MgZn5O6 in P-3m1, no. 164, -3% uniaxial strain along [11-20], other dimensions held; WC; mean electron effective mass: 0.23 m_e
Ta2O5 in Cmmm, no. 65, +3% biaxial strain in the (001) plane; RPBE (remark: doubtful); mean electron effective mass: 0.42 m_e
SrCaHf2O6 in Fm-3m, no. 225; PBEsol; mean electron effective mass: 0.48 m_e
CdMnSe2 in Pm; r2SCAN; mean electron effective mass: 0.17 m_e